Task: estimate the r2SCAN result for Fe1 Ga1 V6 (Amm2).
Answer: closest V–V contact distance 2.53 Å, minimum vanadium–iron bond distance d$_{min}$ 2.56 Å and minimum vanadium–gallium bond distance d$_{min}$ 2.56 Å